Computed values

With r2SCAN + harmonic transition-state theory, we obtain for a dangling bond on an In atom bonded to two P and one O, close to the interface of In-terminated InP(001) with Al₂O₃ (0.4 Å into the InP from interface 2, the lower cation-terminated (001) face of InP against Al2O3, total charge 0, reaction: In-H → H in one of that atom's back bonds) (remark: one path at one site in one model; the bonds that change differ from those named; only H's modes are counted; no tunnelling; not checked against measurements) a k_H/k_D for the forward reaction at 125 °C of 1.7 and a k_H/k_D for the forward reaction at 400 °C of 1.5.

With r2SCAN + harmonic transition-state theory, we obtain for a near-interface O vacancy in polar-face SiO₂/4H-SiC interface model 3 (0.6 Å into the amorphous SiO2 from interface 2, the C face, (000-1), of 4H-SiC against SiO2, total charge +1, reaction: among the atoms of Si-H-C, a step that breaks C-H and Si-H and forms C-Si and O-H) (remark: one path at one site in one model; a more direct path may be much lower; the reactants have a lower arrangement; only H's modes are counted; no tunnelling; not checked against measurements) a k_H/k_D for the forward reaction at 125 °C of 3.0 and a k_H/k_D for the forward reaction at 400 °C of 2.0.

With r2SCAN + harmonic transition-state theory, we obtain for a Ge dangling bond (backed by three Ge) near the interface of GeO2 on Ge(001) (0.9 Å into the Ge from interface 1, total charge 0, reaction: Ge-H + NH3 → Ge-NH2 + H2) (remark: one path at one site in one model; a route with other bond changes is lower; an end point may not be fully relaxed; only H's modes are counted; no tunnelling; not checked against measurements) a k_H/k_D for the forward reaction at 125 °C of 5.6, a k_H/k_D for the forward reaction at 400 °C of 2.9, a hydrogen-to-deuterium isotope effect on the backward reaction rate at 125 °C of 2.5 and a hydrogen-to-deuterium isotope effect on the backward reaction rate at 400 °C of 2.2.

Calculations on an In dangling bond (backed by two As and one O) near the interface of Al2O3 on In-terminated InAs(001) (0.7 Å into the InAs from interface 2, the lower cation-terminated (001) face of InAs against Al2O3, total charge 0, reaction: In• + NH3 → In-NH2 + H) with r2SCAN + harmonic transition-state theory (remark: one path at one site in one model; the released atom ends up bonded, not free; more than one step, with one saddle converged; a carrier stays in the bands, so the reacting atoms have another charge; only H's modes are counted, with one too many at the saddle; no tunnelling; not checked against measurements) yield a k_H/k_D for the forward reaction at 125 °C of 2.9, a k_H/k_D for the forward reaction at 400 °C of 1.7, a hydrogen-to-deuterium isotope effect on the backward reaction rate at 125 °C of 1.1 and a hydrogen-to-deuterium isotope effect on the backward reaction rate at 400 °C of 1.0.

Calculations on an O vacancy near the interface of HfO2/SiO2 on Si(001) (model 2) (0.5 Å into the amorphous SiO2 from interface 1, the upper (001) face of Si against SiO2, total charge 0, reaction: Si-Si + H2O → Si-OH + H-Si) with r2SCAN + harmonic transition-state theory (remark: one path at one site in one model; the bonds that change differ from those named; only H's modes are counted; no tunnelling; not checked against measurements) yield a k_H/k_D for the forward reaction at 125 °C of 4.5, a k_H/k_D for the forward reaction at 400 °C of 2.6, a hydrogen-to-deuterium isotope effect on the backward reaction rate at 125 °C of 2.1 and a hydrogen-to-deuterium isotope effect on the backward reaction rate at 400 °C of 1.7.

With r2SCAN+rVV10 + harmonic transition-state theory, we obtain for an O vacancy near the interface of amorphous SiO₂ on single-layer MoS₂ (8.0 Å into the amorphous SiO2 from interface 1, total charge +1, reaction: Si-H-Si → Si-Si + H on a nearby anion) (remark: one path at one site in one model; may include a change elsewhere in the stack; only H's modes are counted; no tunnelling; not checked against measurements) a k_H/k_D for the forward reaction at 125 °C of 1.9 and a k_H/k_D for the forward reaction at 400 °C of 1.6.

Calculations on a near-interface As dangling-bond trap with Al, Ga and In back bonds (one of each) for Al₂O₃ on As-terminated In₀.₅Ga₀.₅As(001) (1.0 Å into the In0.5Ga0.5As from interface 2, the lower As-terminated (001) face of In0.5Ga0.5As against Al2O3, total charge 0, reaction: As-H + NH3 → As-NH2 + H2) with r2SCAN + harmonic transition-state theory (remark: one path at one site in one model; only H's modes are counted, with one too many at the saddle; no tunnelling; not checked against measurements) yield a k_H/k_D for the forward reaction at 125 °C of 1.7, a k_H/k_D for the forward reaction at 400 °C of 1.3, a hydrogen-to-deuterium isotope effect on the backward reaction rate at 125 °C of 0.8 and a hydrogen-to-deuterium isotope effect on the backward reaction rate at 400 °C of 1.0.